Calculated properties

Q: What does AFQMC give for Se2Sr (C2/c, No. 15)?
A: The cohesive energy is 3.848 eV atom⁻¹.

Q: What does TASK give for Sb substituting for Te (site 1 of 2) in W2SSeTe2 (P3m1) (25% Sb) (remark: doubtful)?
A: The total magnetization of the cell is 0.469 Bohr magnetons and the largest on-site spin moment is 0.264 Bohr magnetons.

Q: What does r2SCAN meta-GGA give for Se_S (site 1 of 2) in B2Ba2CaS6 (C2/m, No. 12) (substitution level 1/18)?
A: The energy of substitution is 0.48 eV.

Q: What does r2SCAN meta-GGA give for the (100) surface of SrPt2CuGa (I-4m2) (6.3 Å film) (remark: doubtful)?
A: The electronic DOS in a window of about ±0.2 eV centered on the Fermi energy is 0.351 states/eV per atom.

Task: estimate the DFT (PBEsol) result for Ga2MgTe4 (C2, No. 5).
Answer: calculated energy gap 1.30 eV

Q: What does HSE06+D3(BJ) give for a sheet of RhPoAt (C2/m) (1 layer)?
A: The calculated energy gap is 1.28 eV.

Q: What does DFT (PBEsol) give for a (10-10)-oriented surface of Ag4CaGa2Zn (R-3m, No. 166) (film 6.4 angstroms in thickness)?
A: The calculated energy gap is 0.00 eV.

Q: What does HSE06 hybrid DFT give for a neutral Sn vacancy in SnSSe (C2) (36-atom cell, from the pure elements) (remark: doubtful: it includes the strain energy of another functional's geometry)?
A: The ΔE_f is 2.39 eV.

Task: estimate the DFT (PBEsol) result for neutral C_i in Co4IrNb (F-43m, No. 216) (vs. pure elements, 24 atoms/cell).
Answer: ΔE_f 1.56 eV

Q: What does DFT (PBEsol) give for CGe4 (C2/m, No. 12)?
A: The bulk modulus B is 92 GPa.

Task: estimate the MACE-MPA-0 (machine-learned potential) result for neutral V_Ag in Ag2Ga5Mg (Pbam, No. 55) (vs. pure elements, 32 atoms/cell).
Answer: ΔE_f 0.02 eV

Task: estimate the DFT (PBEsol) result for AlGa3La4O12 (P-1, No. 2) (remark: doubtful).
Answer: m_h* (harmonic average over directions) 1.771 m_0